{"formula": "tetragonal strontium magnesium iridium silicide SrMg₂Ir₄Si₄", "sg": "I4̄2m", "case": "neutral Ir monovacancy, 33-atom supercell", "xc": "mBEEF", "density of states within about 0.4 eV of the Fermi level [states/eV per atom]": 0.326}
{"formula": "hcp Ni (101̄1)", "sg": "P6₃/mmc", "case": "5.6 Å slab", "xc": "TASK", "density of states within about 0.2 eV of the Fermi level [states/eV per atom]": 1.533, "spin polarisation near the Fermi level [%]": -83.43, "largest spin moment on one atom [μB]": 0.846}
{"formula": "tetragonal Au₁₂Cu₃Zn intermetallic", "sg": "P4/mmm", "case": "neutral Cu antisite on the Au site (site 5 of 5), 32-atom supercell", "xc": "r2SCAN", "density of states within about 0.4 eV of the Fermi level [states/eV per atom]": 0.283}
{"formula": "tetragonal Mg₂MoPd₉ intermetallic", "sg": "P4/mmm", "case": "Zn incorporated on the Mg sublattice, 1 of 8 replaced", "xc": "r2SCAN", "lattice constant a [Å]": 3.899, "lattice constant c [Å]": 11.86, "mean distance from the doped site to its 12 nearest neighbours [Å]": 2.768, "change in volume per atom [%]": -0.344}
{"formula": "lautite (CuAsS)", "case": "(110) facet, 7.1 Å slab", "xc": "PBEsol", "mean distance to the nearest neighbour [Å]": 2.239, "distance between the film's outermost nuclei [Å]": 5.944, "shortest distance between two atoms [Å]": 2.196}
{"formula": "tetragonal Ti₄Mo intermetallic", "sg": "I4/m", "case": "(100) facet, 10.7 Å slab", "xc": "HSE06", "density of states within about 0.2 eV of the Fermi level [states/eV per atom]": 0.975}
{"formula": "tetragonal Y₅PtAu₄ intermetallic", "sg": "P4/mmm", "case": "(101) facet, 10.4 Å slab", "xc": "r2SCAN", "mean distance to the nearest neighbour [Å]": 2.929, "distance between the film's outermost nuclei [Å]": 9.693, "shortest distance between two atoms [Å]": 2.755}
{"formula": "yttrium iridium silicide Y₂IrSi₂", "case": "thin (100)-oriented layer, ~13 Å thick, indexed on the ordered crystal's axes, outermost Y replaced by La", "xc": "r2SCAN", "density of states within about 0.2 eV of the Fermi level [states/eV per atom]": 0.558}
{"formula": "MgLaRhSi2", "sg": "I-4m2", "case": "(100) surface, 6.2 Å film", "xc": "PBEsol", "computed band gap [eV]": 0.0}
{"formula": "orthorhombic Ca₂LaIr intermetallic", "sg": "Pnma", "case": "(100) facet, 11.3 Å slab", "xc": "HSE12s", "work function [eV]": 3.0}
{"formula": "monoclinic Pd₂Pt₇AuAg intermetallic", "sg": "Cm", "xc": "PET-OMat-S (machine-learned potential)", "formation energy [eV per atom]": 0.0}
{"formula": "monoclinic Ge₂SnCl₇F", "sg": "Cm", "xc": "rev-vdW-DF2", "volume [Å³ per atom]": 26}